Simulation summary

| compound | symmetry | case | functional | remark | highest optical phonon frequency at Γ [cm^-1] |
|---|---|---|---|---|---|
| MAX-phase Nb$_{2}$GaC | - | (0001) in-plane biaxial strain of +1.5%, no out-of-plane cell relaxation | MACE-MPA-0 (machine-learned potential) | without LO-TO splitting | 482 |
| Pb2 Se1 Sn2 Te3 | R3m, no. 160 | under biaxial strain of -0.5% in the (0001) plane | HSE06 | without LO-TO splitting | 144 |
| In2 O3 S3 Si2 | P1, no. 1 | - | r2SCAN | without LO-TO splitting | 876 |
| Ca2Pd3In | R-3m | - | PBEsol | without LO-TO splitting | 246 |
| MgHg3ZnTe5 | R3m | -2.4% uniaxial strain along [11-20] | MACE-MPA-0 (machine-learned potential) | without LO-TO splitting | 247 |
| MoSi5C6 | P3m1 | - | PET-OMAD-S (machine-learned potential) | without LO-TO splitting | 877 |
| Mg1 Rh1 Sc2 | P4mm, no. 99 | under an applied pressure of 6 GPa | CHGNet 0.3.0 (machine-learned potential) | without LO-TO splitting | 216 |
| MgCd3S2Se2 | R3m | -2% biaxial strain in the (0001) plane | HSE06 | without LO-TO splitting | 320 |